Simulation summary

## CaTiO₂S (P4/mmm), at the lattice parameters of CaTiO₂Se
HSE06 results
calculated E_g: 2.1 eV

## ZnGeN2 (P3m1)
PBEsol results
ΔE relative to Pna21: 199.7 meV per atom

## tantalum dioxyfluoride (TaO₂F) (P4₂/mmc), biaxial ε_∥ = -2.4%, (100) plane
PBEsol results
calculated direct band gap: 2.511 eV
experimental value: unstrained TaO2F (Pm-3m): optical gap = 4.1 eV (powder, diffuse reflectance)

## Cd2PF (R-3m), at 5 GPa
LDA results
remark: doubtful
density of states N(E) averaged over approximately E_F ± 0.2 eV: 0.045 states/eV per atom

## NbMoN₂ (P3m1), at the lattice parameters of HfMoN₂
PBEsol results
mean nearest-neighbour distance: 2.212 angstrom
Nb-site bond length averaged over the 6 nearest neighbours: 2.239 angstrom

## In₂Al₂SbAs₃ (R3m)
LDA results
E_form: -0.2 eV atom⁻¹

## NaPt₃C (P6/mmm), at the lattice parameters of NaPt₃B
PBEsol results
density of states N(E) averaged over approximately E_F ± 0.2 eV: 0.203 states/eV per atom

## BiSbS3 (C2/m)
PBE+D3 results
remark: doubtful: it includes the strain energy of another functional's geometry
E_form: -0.3 eV atom⁻¹

## InB₃N₃P (Pmm2)
GFN1-xTB (tight binding) results
remark: doubtful: it relaxed to a cell whose proportions differ from the given one's by over 8%; without LO-TO splitting
highest Γ-point phonon frequency: 1365 cm^-1

## double perovskite Cs2AgSbCl6 (Fm-3m), -1% uniaxial strain along [001]
PBE0@PBE results
calculated E_g: 3.0 eV

## AgAuO (Cmme), ε_[100] = +2.4%, uniaxial
r2SCAN+D4 results
calculated direct band gap: 0.962 eV

## LiBiNb₂O₆ (P4/mmm)
PBE results
density: 6.324 g cm⁻³
mean nearest-neighbour distance: 2.166 angstrom
lattice parameter a: 4.009 angstrom
unit-cell edge length c: 8.134 angstrom
Nb-site bond length averaged over the 6 nearest neighbours: 2.014 angstrom